Simulation summary

- the gas-phase abstraction Rh(MeCp)(chd) + Cl → Rh(cyclo[CH2CHCHCHCHCH])(MeCp) + HCl, chd: 1,3-cyclohexadiene: PW6B95-D3(BJ)//ωB97X-D3(BJ) (remark: the same calculation in ωB97M-V missed its lab check on transition metals' reaction enthalpies) ΔHr(T = 298 K) -95.4 kJ mol⁻¹